[PBEsol] Pt2Co4IrPd (space group P2/c, no. 13), 2 + 2 superlattice: average bond length from Ir to its 12 closest atoms = 2.617 Å, average bond length from Pd to its 12 closest atoms = 2.631 Å
[PBEsol] Mo2Ni2Cu2AlIr (space group Pmmm), 2 + 2 superlattice: average bond length from Ir to its 12 closest atoms = 2.621 Å